DFT results

| Crystal | Symmetry | Method | Frequency of the lowest Γ-point optical mode (negative values denote imaginary frequencies) [1/cm] |
|---|---|---|---|
| Ni$_{5}$Si | No. 65 | PET-OMat-S (machine-learned potential) | 175.7 |
| TaRuO$_{4}$ | No. 109 | MACE-MPA-0 (machine-learned potential) | 110.9 |